Computed values

Task: estimate the RPBE + harmonic transition-state theory on rescaled r²SCAN geometries and vibrations result for phosphorus interstitial migration in Ti (P6$_{3}$/mmc, #194) (in the fastest direction, within the (001) plane, under 1 bar each of PH3 and H2, as if the solution stayed dilute and no compound formed) (remark: not checked against measurements; reaching this path from the most stable site may cost more; beyond the dilute limit, so only a formal value).
Answer: common logarithm of the permeability coefficient in atoms per metre per second at 100 °C 25.1, common logarithm of the permeability coefficient in atoms per metre per second at 400 °C 24.4 and common logarithm of the permeability coefficient in atoms per metre per second at 800 °C 24.3